{"compound": "C2H5N3O3", "space_group": "Cc, #9", "method": "HSE06+D3(BJ)", "calculated band gap [eV]": 4.58}
{"compound": "AgCuY2Se4", "space_group": "Pm, #6", "system": "+2.4% biaxial strain in the (001) plane, other dimensions held", "method": "PBEsol", "hole mass (harmonic mean over directions) [m_e]": 0.395, "energy relative to the unstrained cell [meV/atom]": 11.96, "mean in-plane stress, positive in tension [GPa]": 3.285}
{"compound": "Zr2Si", "space_group": "I4/mcm, #140", "system": "-1.2% uniaxial strain along [110]", "method": "LDA", "calculated band gap [eV]": 0.00, "expt.": "unstrained Zr2Si (tetragonal, I4/mcm): band gap 0 eV (metallic, no gap)"}
{"compound": "Al4Ni2IrRu", "space_group": "Pmm2, #25", "system": "+2.25% biaxial strain in the (001) plane, other dimensions held", "method": "PET-OMat-S (machine-learned potential)", "energy relative to the unstrained cell [meV/atom]": 16.59, "mean in-plane stress, positive in tension [GPa]": 8.631}
{"compound": "AuCr2N", "space_group": "Pmmn, #59", "method": "PBEsol", "remark": "not the ground state; doubtful", "lowest optical phonon at the zone centre (negative if imaginary) [cm⁻¹]": -94.75}
{"compound": "rock-salt NpP", "method": "PBEsol", "volume [Å³ per atom]": 21.1}
{"compound": "Pt2Np", "space_group": "Fd-3m, #227", "method": "HSE06", "net magnetic moment [μB per atom]": 1.35}
{"compound": "Co2PtNi3", "space_group": "R-3m", "method": "MS-PBEl", "net magnetic moment [μB per atom]": 1.05}
{"compound": "Pd2Ba2TeSeO12", "space_group": "C2, #5", "method": "HSE06", "mean distance from the Ba site to its 6 nearest neighbours [Å]": 2.670}
{"compound": "LaCu2NaP2", "space_group": "P-3m1, #164", "method": "PET-OMAD-S (machine-learned potential)", "elastic constant C44 [GPa]": 30.23, "Poisson's ratio (Hill average)": 0.198, "longitudinal speed of sound in a polycrystal [km/s]": 4.437, "transverse speed of sound in a polycrystal [km/s]": 2.724, "elastic Debye temperature [K]": 337.5}
{"compound": "Au2BiSe", "space_group": "R-3m", "method": "vdW-DF3-opt2", "volume [Å³ per atom]": 22.9}
{"compound": "Mn2Ge", "space_group": "P63/mmc, #194", "system": "spins ferromagnetic", "method": "optB88-vdW", "net magnetic moment [μB per atom]": 1.42}
{"compound": "InHgCsCl6", "space_group": "P312, #149", "method": "SCAN", "remark": "doubtful", "hole mass (harmonic mean over directions) [m_e]": 4.590}
{"compound": "SrMg2Sb2O8", "space_group": "P-3", "system": "on the lattice of SrMg2P2O8", "method": "mBJ", "remark": "doubtful", "hole mass (harmonic mean over directions) [m_e]": 7.297}
{"compound": "Sn3HfS3Se5", "space_group": "P3m1", "system": "+2% biaxial strain in the (0001) plane", "method": "LDA", "volume [Å³ per atom]": 23.7}
{"compound": "InCuSi2O6", "space_group": "R3, #146", "system": "-0.5% biaxial strain in the (0001) plane", "method": "r2SCAN", "remark": "doubtful", "hole mass (harmonic mean over directions) [m_e]": 4.778}